Relaxed structures from a DFT study of C2H5 adsorbed on Ir(111) precovered with 2.5 Me-amd per nm²

They can include metastable forms and reference structures, such as a clean host or a free molecule. Learned potentials proposed many of the starting structures, and made any amorphous part.

A slab (C18H41Ir150N8), relaxed in rev-vdW-DF2 with the first 100 atoms held:
217
Lattice="13.643 0 0 -6.8215 11.8152 0 0 0 30" pbc="T T F"
Ir 1.364 0.788 6
Ir 4.093 0.788 6
Ir 6.821 0.788 6
Ir 9.55 0.788 6
Ir 12.279 0.788 6
Ir 0 3.151 6
Ir 2.729 3.151 6
Ir 5.457 3.151 6
Ir 8.186 3.151 6
Ir 10.914 3.151 6
Ir -1.364 5.514 6
Ir 1.364 5.514 6
Ir 4.093 5.514 6
Ir 6.822 5.514 6
Ir 9.55 5.514 6
Ir -2.729 7.877 6
Ir 0 7.877 6
Ir 2.729 7.877 6
Ir 5.457 7.877 6
Ir 8.186 7.877 6
Ir -4.093 10.24 6
Ir -1.364 10.24 6
Ir 1.364 10.24 6
Ir 4.093 10.24 6
Ir 6.822 10.24 6
Ir 0 0 8.228
Ir 2.729 0 8.228
Ir 5.457 0 8.228
Ir 8.186 0 8.228
Ir 10.914 0 8.228
Ir -1.364 2.363 8.228
Ir 1.364 2.363 8.228
Ir 4.093 2.363 8.228
Ir 6.822 2.363 8.228
Ir 9.55 2.363 8.228
Ir -2.729 4.726 8.228
Ir 0 4.726 8.228
Ir 2.729 4.726 8.228
Ir 5.457 4.726 8.228
Ir 8.186 4.726 8.228
Ir -4.093 7.089 8.228
Ir -1.364 7.089 8.228
Ir 1.364 7.089 8.228
Ir 4.093 7.089 8.228
Ir 6.821 7.089 8.228
Ir -5.457 9.452 8.228
Ir -2.729 9.452 8.228
Ir 0 9.452 8.228
Ir 2.729 9.452 8.228
Ir 5.457 9.452 8.228
Ir 0 1.575 10.456
Ir 2.729 1.575 10.456
Ir 5.457 1.575 10.456
Ir 8.186 1.575 10.456
Ir 10.914 1.575 10.456
Ir -1.364 3.938 10.456
Ir 1.364 3.938 10.456
Ir 4.093 3.938 10.456
Ir 6.822 3.938 10.456
Ir 9.55 3.938 10.456
Ir -2.729 6.301 10.456
Ir 0 6.301 10.456
Ir 2.729 6.301 10.456
Ir 5.457 6.301 10.456
Ir 8.186 6.301 10.456
Ir -4.093 8.665 10.456
Ir -1.364 8.665 10.456
Ir 1.364 8.665 10.456
Ir 4.093 8.665 10.456
Ir 6.821 8.665 10.456
Ir -5.457 11.027 10.456
Ir -2.729 11.027 10.456
Ir 0 11.027 10.456
Ir 2.729 11.027 10.456
Ir 5.457 11.027 10.456
Ir 1.364 0.788 12.684
Ir 4.093 0.788 12.684
Ir 6.821 0.788 12.684
Ir 9.55 0.788 12.684
Ir 12.279 0.788 12.684
Ir 0 3.151 12.684
Ir 2.729 3.151 12.684
Ir 5.457 3.151 12.684
Ir 8.186 3.151 12.684
Ir 10.914 3.151 12.684
Ir -1.364 5.514 12.684
Ir 1.364 5.514 12.684
Ir 4.093 5.514 12.684
Ir 6.822 5.514 12.684
Ir 9.55 5.514 12.684
Ir -2.729 7.877 12.684
Ir 0 7.877 12.684
Ir 2.729 7.877 12.684
Ir 5.457 7.877 12.684
Ir 8.186 7.877 12.684
Ir -4.093 10.24 12.684
Ir -1.364 10.24 12.684
Ir 1.364 10.24 12.684
Ir 4.093 10.24 12.684
Ir 6.822 10.24 12.684
Ir -0.002 0.016 14.914
Ir 2.727 -0.001 14.878
Ir 10.912 -0.001 14.876
Ir -1.363 2.367 14.906
Ir 1.35 2.357 14.908
Ir 4.108 2.353 14.915
Ir 9.537 2.357 14.908
Ir -2.711 4.719 14.913
Ir -0.01 4.717 14.912
Ir 2.735 4.743 14.912
Ir 5.474 4.712 14.912
Ir 8.176 4.713 14.907
Ir -4.092 7.097 14.893
Ir -1.361 7.095 14.878
Ir 1.384 7.079 14.91
Ir 4.093 7.088 14.907
Ir 6.827 7.087 14.881
Ir -5.453 9.446 14.897
Ir -2.739 9.443 14.896
Ir 2.741 9.443 14.913
Ir 5.444 9.442 14.918
Ir -0.002 9.476 14.922
Ir -1.361 11.812 14.92
Ir 8.164 0.014 14.955
Ir 6.806 2.352 14.966
Ir 10.914 1.549 17.045
Ir 9.588 3.973 17.044
Ir 5.486 6.301 17.048
Ir 1.336 8.665 17.05
Ir -2.783 11 17.049
Ir 2.715 1.566 17.053
Ir 1.397 3.941 17.05
Ir 4.087 3.941 17.058
Ir -2.72 6.322 17.056
Ir -0.01 6.321 17.057
Ir 8.186 6.313 17.058
Ir -1.379 8.646 17.067
Ir 6.824 8.653 17.059
Ir -5.458 11.016 17.056
Ir 2.748 11.025 17.056
Ir 5.45 11.037 17.061
Ir 5.409 1.534 17.199
Ir 0.003 1.585 17.206
Ir 8.239 1.622 17.196
Ir -1.351 3.95 17.196
Ir 6.841 3.952 17.193
Ir 2.725 6.307 17.2
Ir 4.088 8.665 17.203
Ir -0.008 11.018 17.193
Ir -4.111 8.66 17.255
N 5.354 1.239 19.244
N 8.353 1.935 19.242
N 7.052 3.882 19.242
N -0.16 11.111 19.245
N -0.104 1.749 19.26
N -1.246 3.796 19.252
N 2.809 6.468 19.255
N 4.014 8.477 19.258
H 1.174 0.102 19.425
H 4.436 3.102 19.446
H 1.395 4.937 19.414
H -1.86 5.788 19.417
C -4.279 8.568 19.375
H 1.346 9.675 19.437
H 4.766 10.416 19.443
H 9.278 0.077 19.462
H 5.6 5.363 19.484
H 8.308 8.782 19.616
H -4.088 7.518 19.655
C 5.901 0.196 19.881
C -0.74 2.738 19.899
C 7.86 3.014 19.863
C 3.489 7.426 19.898
H -2.303 9.263 19.948
H -3.519 10.552 19.868
C 9.214 1.033 20.001
C 4.536 2.168 20.018
C -1.819 4.885 20.043
C 6.481 4.979 20.022
C 0.5 10.064 20.024
C 0.499 0.688 20.065
H 10.248 1.425 20.079
C 2.12 5.457 20.057
H 7.191 5.822 20.127
C 4.681 9.505 20.055
H 3.511 1.773 20.169
H -0.176 9.211 20.221
C -3.36 9.497 20.151
H 5.709 9.203 20.335
H 2.818 4.693 20.45
H 10.788 4.66 20.359
H 6.561 11.806 20.466
H 1.092 1.095 20.903
H -1.207 5.12 20.93
H 1.565 5.909 20.898
H 8.819 0.833 21.012
H 4.984 2.408 20.997
H 6.155 4.646 21.023
H 4.112 9.756 20.967
H 0.897 10.444 20.98
H -3.532 9.403 21.243
C 8.253 3.294 21.3
C 5.631 0.025 21.362
C -0.895 2.649 21.404
C 3.691 7.308 21.395
H 9.226 2.852 21.537
H 8.325 4.374 21.474
H 4.603 0.322 21.602
H 12.648 1.606 21.724
H -1.781 3.194 21.744
H 3.636 6.264 21.719
H 4.675 7.697 21.683
H -1.072 10.798 21.67
H -0.019 3.074 21.925
H 6.311 0.643 21.972
H 7.517 2.891 22.017
H 2.929 7.875 21.955

A slab (C18H41Ir150N8), relaxed in rev-vdW-DF2 with the first 100 atoms held:
217
Lattice="13.643 0 0 -6.8215 11.8152 0 0 0 30" pbc="T T F"
Ir 1.364 0.788 6
Ir 4.093 0.788 6
Ir 6.821 0.788 6
Ir 9.55 0.788 6
Ir 12.279 0.788 6
Ir 0 3.151 6
Ir 2.729 3.151 6
Ir 5.457 3.151 6
Ir 8.186 3.151 6
Ir 10.914 3.151 6
Ir -1.364 5.514 6
Ir 1.364 5.514 6
Ir 4.093 5.514 6
Ir 6.822 5.514 6
Ir 9.55 5.514 6
Ir -2.729 7.877 6
Ir 0 7.877 6
Ir 2.729 7.877 6
Ir 5.457 7.877 6
Ir 8.186 7.877 6
Ir -4.093 10.24 6
Ir -1.364 10.24 6
Ir 1.364 10.24 6
Ir 4.093 10.24 6
Ir 6.822 10.24 6
Ir 0 0 8.228
Ir 2.729 0 8.228
Ir 5.457 0 8.228
Ir 8.186 0 8.228
Ir 10.914 0 8.228
Ir -1.364 2.363 8.228
Ir 1.364 2.363 8.228
Ir 4.093 2.363 8.228
Ir 6.822 2.363 8.228
Ir 9.55 2.363 8.228
Ir -2.729 4.726 8.228
Ir 0 4.726 8.228
Ir 2.729 4.726 8.228
Ir 5.457 4.726 8.228
Ir 8.186 4.726 8.228
Ir -4.093 7.089 8.228
Ir -1.364 7.089 8.228
Ir 1.364 7.089 8.228
Ir 4.093 7.089 8.228
Ir 6.821 7.089 8.228
Ir -5.457 9.452 8.228
Ir -2.729 9.452 8.228
Ir 0 9.452 8.228
Ir 2.729 9.452 8.228
Ir 5.457 9.452 8.228
Ir 0 1.575 10.456
Ir 2.729 1.575 10.456
Ir 5.457 1.575 10.456
Ir 8.186 1.575 10.456
Ir 10.914 1.575 10.456
Ir -1.364 3.938 10.456
Ir 1.364 3.938 10.456
Ir 4.093 3.938 10.456
Ir 6.822 3.938 10.456
Ir 9.55 3.938 10.456
Ir -2.729 6.301 10.456
Ir 0 6.301 10.456
Ir 2.729 6.301 10.456
Ir 5.457 6.301 10.456
Ir 8.186 6.301 10.456
Ir -4.093 8.665 10.456
Ir -1.364 8.665 10.456
Ir 1.364 8.665 10.456
Ir 4.093 8.665 10.456
Ir 6.821 8.665 10.456
Ir -5.457 11.027 10.456
Ir -2.729 11.027 10.456
Ir 0 11.027 10.456
Ir 2.729 11.027 10.456
Ir 5.457 11.027 10.456
Ir 1.364 0.788 12.684
Ir 4.093 0.788 12.684
Ir 6.821 0.788 12.684
Ir 9.55 0.788 12.684
Ir 12.279 0.788 12.684
Ir 0 3.151 12.684
Ir 2.729 3.151 12.684
Ir 5.457 3.151 12.684
Ir 8.186 3.151 12.684
Ir 10.914 3.151 12.684
Ir -1.364 5.514 12.684
Ir 1.364 5.514 12.684
Ir 4.093 5.514 12.684
Ir 6.822 5.514 12.684
Ir 9.55 5.514 12.684
Ir -2.729 7.877 12.684
Ir 0 7.877 12.684
Ir 2.729 7.877 12.684
Ir 5.457 7.877 12.684
Ir 8.186 7.877 12.684
Ir -4.093 10.24 12.684
Ir -1.364 10.24 12.684
Ir 1.364 10.24 12.684
Ir 4.093 10.24 12.684
Ir 6.822 10.24 12.684
Ir 8.189 0.006 14.906
Ir -1.361 2.365 14.877
Ir 1.367 2.38 14.904
Ir 4.094 2.381 14.902
Ir 6.838 2.352 14.919
Ir 9.533 2.351 14.919
Ir -2.725 4.728 14.879
Ir 5.439 4.715 14.912
Ir 8.184 4.737 14.898
Ir -1.343 7.078 14.919
Ir 1.364 7.087 14.916
Ir 4.083 7.079 14.915
Ir 6.829 7.082 14.897
Ir 9.535 7.081 14.898
Ir -2.729 9.443 14.883
Ir -5.457 9.465 14.916
Ir 0.003 9.469 14.913
Ir 2.735 9.451 14.875
Ir 5.464 9.465 14.912
Ir -6.817 11.811 14.905
Ir -4.109 11.805 14.901
Ir -1.348 11.806 14.907
Ir 4.111 11.812 14.915
Ir 0.025 4.739 14.957
Ir 2.729 4.745 14.966
Ir 2.731 1.53 17.039
Ir -0.02 1.591 17.044
Ir 5.43 1.573 17.049
Ir 6.824 3.955 17.049
Ir 2.748 11.013 17.048
Ir 10.927 1.591 17.068
Ir -1.397 3.927 17.064
Ir 9.568 3.952 17.059
Ir -2.744 6.298 17.059
Ir 5.478 6.301 17.059
Ir 6.814 8.622 17.055
Ir -4.079 8.654 17.062
Ir -1.381 8.668 17.057
Ir 1.378 8.714 17.051
Ir 4.089 8.68 17.056
Ir -2.727 11.013 17.053
Ir 8.182 1.587 17.191
Ir 1.369 3.877 17.19
Ir 4.089 3.912 17.188
Ir -0.006 6.317 17.192
Ir 2.72 6.358 17.197
Ir -5.462 11.011 17.192
Ir -0.005 11.045 17.2
Ir 5.464 11.023 17.194
Ir 8.187 6.307 17.273
N 8.111 1.43 19.245
N 1.577 3.631 19.238
N 3.916 3.744 19.237
N 0.175 6.43 19.248
N 2.515 6.555 19.24
N 5.663 11.013 19.249
N -5.64 11.075 19.244
N 0.123 11.216 19.25
H 8.731 3.416 19.423
H -0.5 3.765 19.441
H 5.962 4.096 19.446
C 8.22 6.291 19.401
H 4.59 6.392 19.445
H -1.226 9.638 19.45
H 3.619 10.614 19.433
H -3.588 10.722 19.417
H -1.832 5.887 19.456
H 7.371 5.669 19.725
H 9.144 5.764 19.694
H 7.246 8.205 19.807
H -4.623 8.278 19.806
C 7.624 0.362 19.887
C 2.755 3.514 19.862
C 1.34 6.63 19.876
C 6.833 11.134 19.889
C 8.707 2.504 20.037
C 0.358 3.367 20.001
C 5.149 3.614 20.009
C -1.058 6.411 20.036
C 3.734 6.792 20.009
C -0.45 10.137 20.049
C 4.439 11.015 20.048
C -4.408 11.129 20.029
H 0.181 2.28 20.123
H 5.437 2.553 20.143
C 8.158 7.648 20.087
H 3.921 7.875 20.148
H -1.438 7.43 20.232
H 10.976 0.227 20.348
H 2.689 0.354 20.283
H 9.755 2.278 20.314
H 0.312 9.376 20.299
H 8.123 2.722 20.946
H 4.531 10.382 20.948
H -4.473 10.525 20.949
H 0.375 3.852 20.992
H 5.076 4.105 20.995
H -0.935 5.877 20.992
H 3.711 6.296 20.994
H -0.918 10.508 20.977
H 8.165 7.529 21.191
C 2.8 3.08 21.314
C 7.863 0.221 21.376
C 1.342 6.98 21.352
C 6.824 11.357 21.388
H 3.642 2.396 21.48
H 1.885 2.56 21.61
H 2.1 7.746 21.561
H 1.182 10.982 21.645
H 0.897 0.083 21.713
H 12.771 0.127 21.69
H 8.76 0.767 21.684
H 0.373 7.37 21.675
H 6.795 10.398 21.934
H 7.014 0.605 21.967
H 2.937 3.938 21.993
H 1.579 6.103 21.978

A slab (C18H41Ir150N8), relaxed in rev-vdW-DF2 with the first 100 atoms held:
217
Lattice="13.643 0 0 -6.8215 11.8152 0 0 0 30" pbc="T T F"
Ir 1.364 0.788 6
Ir 4.093 0.788 6
Ir 6.821 0.788 6
Ir 9.55 0.788 6
Ir 12.279 0.788 6
Ir 0 3.151 6
Ir 2.729 3.151 6
Ir 5.457 3.151 6
Ir 8.186 3.151 6
Ir 10.914 3.151 6
Ir -1.364 5.514 6
Ir 1.364 5.514 6
Ir 4.093 5.514 6
Ir 6.822 5.514 6
Ir 9.55 5.514 6
Ir -2.729 7.877 6
Ir 0 7.877 6
Ir 2.729 7.877 6
Ir 5.457 7.877 6
Ir 8.186 7.877 6
Ir -4.093 10.24 6
Ir -1.364 10.24 6
Ir 1.364 10.24 6
Ir 4.093 10.24 6
Ir 6.822 10.24 6
Ir 0 0 8.228
Ir 2.729 0 8.228
Ir 5.457 0 8.228
Ir 8.186 0 8.228
Ir 10.914 0 8.228
Ir -1.364 2.363 8.228
Ir 1.364 2.363 8.228
Ir 4.093 2.363 8.228
Ir 6.822 2.363 8.228
Ir 9.55 2.363 8.228
Ir -2.729 4.726 8.228
Ir 0 4.726 8.228
Ir 2.729 4.726 8.228
Ir 5.457 4.726 8.228
Ir 8.186 4.726 8.228
Ir -4.093 7.089 8.228
Ir -1.364 7.089 8.228
Ir 1.364 7.089 8.228
Ir 4.093 7.089 8.228
Ir 6.821 7.089 8.228
Ir -5.457 9.452 8.228
Ir -2.729 9.452 8.228
Ir 0 9.452 8.228
Ir 2.729 9.452 8.228
Ir 5.457 9.452 8.228
Ir 0 1.575 10.456
Ir 2.729 1.575 10.456
Ir 5.457 1.575 10.456
Ir 8.186 1.575 10.456
Ir 10.914 1.575 10.456
Ir -1.364 3.938 10.456
Ir 1.364 3.938 10.456
Ir 4.093 3.938 10.456
Ir 6.822 3.938 10.456
Ir 9.55 3.938 10.456
Ir -2.729 6.301 10.456
Ir 0 6.301 10.456
Ir 2.729 6.301 10.456
Ir 5.457 6.301 10.456
Ir 8.186 6.301 10.456
Ir -4.093 8.665 10.456
Ir -1.364 8.665 10.456
Ir 1.364 8.665 10.456
Ir 4.093 8.665 10.456
Ir 6.821 8.665 10.456
Ir -5.457 11.027 10.456
Ir -2.729 11.027 10.456
Ir 0 11.027 10.456
Ir 2.729 11.027 10.456
Ir 5.457 11.027 10.456
Ir 1.364 0.788 12.684
Ir 4.093 0.788 12.684
Ir 6.821 0.788 12.684
Ir 9.55 0.788 12.684
Ir 12.279 0.788 12.684
Ir 0 3.151 12.684
Ir 2.729 3.151 12.684
Ir 5.457 3.151 12.684
Ir 8.186 3.151 12.684
Ir 10.914 3.151 12.684
Ir -1.364 5.514 12.684
Ir 1.364 5.514 12.684
Ir 4.093 5.514 12.684
Ir 6.822 5.514 12.684
Ir 9.55 5.514 12.684
Ir -2.729 7.877 12.684
Ir 0 7.877 12.684
Ir 2.729 7.877 12.684
Ir 5.457 7.877 12.684
Ir 8.186 7.877 12.684
Ir -4.093 10.24 12.684
Ir -1.364 10.24 12.684
Ir 1.364 10.24 12.684
Ir 4.093 10.24 12.684
Ir 6.822 10.24 12.684
Ir -0.001 0.003 14.909
Ir 8.192 0.002 14.88
Ir 1.351 2.354 14.912
Ir 4.111 2.355 14.906
Ir 6.81 2.355 14.915
Ir 9.564 2.357 14.915
Ir -2.715 4.713 14.913
Ir -0.012 4.712 14.91
Ir 2.723 4.745 14.911
Ir 5.458 4.729 14.879
Ir 8.187 4.739 14.891
Ir -1.37 7.087 14.887
Ir 1.364 7.087 14.909
Ir 4.076 7.084 14.915
Ir 6.826 7.085 14.892
Ir 9.538 7.077 14.896
Ir -5.453 9.448 14.877
Ir 0.013 9.441 14.919
Ir 2.719 9.443 14.91
Ir -2.721 9.469 14.919
Ir 5.454 9.472 14.915
Ir -4.071 11.807 14.906
Ir -1.363 11.814 14.906
Ir 10.938 0.015 14.953
Ir -1.345 2.353 14.97
Ir 2.73 1.595 17.04
Ir 9.502 3.963 17.045
Ir -5.427 10.988 17.038
Ir 8.171 1.567 17.059
Ir 1.376 3.942 17.058
Ir 4.092 3.942 17.053
Ir 6.814 3.961 17.057
Ir -2.737 6.317 17.067
Ir -0.035 6.301 17.052
Ir 5.461 6.297 17.055
Ir -4.097 8.647 17.061
Ir -1.368 8.643 17.067
Ir 4.118 8.666 17.05
Ir 6.839 8.661 17.052
Ir 0.031 11.026 17.051
Ir 2.711 11.024 17.059
Ir 0.046 1.537 17.194
Ir 5.45 1.579 17.205
Ir 10.862 1.623 17.198
Ir -1.388 3.951 17.193
Ir 2.734 6.308 17.203
Ir 1.367 8.663 17.198
Ir -2.727 11.03 17.197
Ir 5.47 11.012 17.189
Ir 8.166 6.308 17.264
N 0.184 1.192 19.234
N 10.823 1.898 19.247
N -1.512 3.842 19.248
N 5.691 11.071 19.235
N 5.368 1.401 19.258
N 2.634 6.473 19.259
N 1.46 8.501 19.255
N -2.628 11.189 19.253
H 9.888 0.041 19.447
H 6.062 3.364 19.439
H 3.981 4.883 19.413
H -0.017 5.288 19.435
C 8.001 6.387 19.384
H 0.696 10.44 19.425
H 1.105 3.048 19.466
H 4.219 9.61 19.489
H -4.088 9.709 19.455
H 6.948 6.162 19.627
H 8.184 7.435 19.674
C 13.34 0.108 19.85
C 4.87 0.333 19.895
C 11.376 2.939 19.885
H 8.781 4.405 19.852
H 9.987 5.704 19.938
C 1.976 7.447 19.899
C 10.02 0.964 20.031
H 2.094 1.696 20.04
C 1.056 2.084 19.992
C -0.851 4.887 20.031
C 5.119 9.973 20.011
C -3.256 10.129 20.04
C 5.963 2.464 20.064
C 3.299 5.449 20.065
C 8.934 5.458 20.145
H 5.817 9.117 20.085
C 0.813 9.541 20.051
H 9.008 1.367 20.232
H -1.53 5.732 20.249
H -2.554 9.298 20.243
H 6.981 2.2 20.411
H -0.2 9.233 20.374
H 2.58 4.725 20.493
H 5.338 2.719 20.937
H 3.899 5.892 20.879
H 1.41 9.817 20.938
H 10.502 0.701 20.988
H 0.682 2.265 21.015
H -0.439 4.497 20.977
H 4.821 10.294 21.024
H -3.666 10.506 20.991
H 8.767 5.54 21.239
C -6.697 11.621 21.273
C 5.102 0.204 21.387
C 11.119 3.101 21.369
C 1.794 7.353 21.4
H 6.989 10.539 21.437
H 1.12 0.213 21.476
H 10.094 2.801 21.617
H 6.055 0.664 21.67
H 11.239 4.141 21.684
H 1.852 6.315 21.743
H 0.816 7.75 21.697
H -1.688 10.967 21.689
H 2.566 7.929 21.938
H 13.071 0.23 22.017
H 4.308 0.7 21.971
H 11.805 2.479 21.969
